Calculated properties

NbRu6Ta2Ti3 in P-3m1, No. 164, neutral Ta_Ru center (next to 4 Ta and 4 Ti), relative to the pure elements, supercell of 36 atoms / HSE06 (remark: doubtful: it includes the strain energy of another functional's geometry) / formation energy E_f: 0.27 eV
Pd2Se2Y7 in Imm2, No. 44, neutral V_Y center (next to 2 Pd and 2 Se), relative to the pure elements, supercell of 33 atoms / HSE06 (remark: doubtful: it includes the strain energy of another functional's geometry) / formation energy E_f: 2.53 eV
CNSc3Sn in P-3m1, No. 164, neutral Sc_Sn center, relative to the pure elements, supercell of 36 atoms / HSE06 (remark: doubtful: it includes the strain energy of another functional's geometry) / formation energy E_f: 1.27 eV
HfN2W3 in P4mm, No. 99, neutral V_W center (site 3 of 3), relative to the pure elements, supercell of 24 atoms / HSE06 (remark: doubtful: it includes the strain energy of another functional's geometry) / formation energy E_f: 0.34 eV
CrIr3 in Pmmn, No. 59, neutral V_Ir center (site 2 of 2), 32-atom cell, Cr-rich growth conditions / r2SCAN+rVV10 / formation energy E_f: 2.49 eV
Ca6S5 in C2/m, No. 12, neutral V_S center (site 3 of 3), 33-atom cell, S-rich growth conditions / PBEsol / formation energy E_f: 4.74 eV
Ge5SeSn3Te7 in P1, No. 1, neutral V_Sn center (site 1 of 3), relative to the pure elements, supercell of 32 atoms / HSE06 (remark: doubtful: it includes the strain energy of another functional's geometry) / formation energy E_f: 0.40 eV
B2Co9Ge4 in I-42m, No. 121, neutral O_i center, relative to the pure elements, supercell of 30 atoms / r2SCAN+rVV10 (remark: doubtful: it includes the strain energy of another functional's geometry) / formation energy E_f: 0.47 eV